Computed values

Ba2O6TiZr [Fm-3m], antimony substitutional on titanium, 1 out of 4; r²SCAN+rVV10 (remark: doubtful); net spin magnetization integrated over the cell: 0.333 μB; largest local magnetic moment (spin contribution): 0.073 μB
CoFeHfSi2 [I-4m2]; HSE; calculated band gap: 0.00 eV
Ag7In [Fm-3m], cadmium substitutional on indium, 1 out of 4; GGA-PBEsol (remark: doubtful); substitutional energy: 0.04 eV
SSb2Se2 [R3m], 2D form, 2-layer-thick film; r²SCAN+D3(BJ) (remark: doubtful); conduction band minimum below the vacuum level: 5.39 eV
GaRu4Zr3 [R-3m], silicon substitutional on gallium, 1 out of 4; r²SCAN+SOC; N(E) within ~0.4 eV of E_F: 0.346 states/eV per atom
In4RhSc5 [P4/mmm], (110) face, 8.9-Å-thick slab; GGA-PBEsol (remark: doubtful); N(E) within ~0.2 eV of E_F: 0.883 states/eV per atom
KPH [P1]; r²SCAN50; calculated band gap: 4.98 eV
Au5Cu6Ni [Cmmm]; r²SCAN; N(E) within ~0.4 eV of E_F: 0.320 states/eV per atom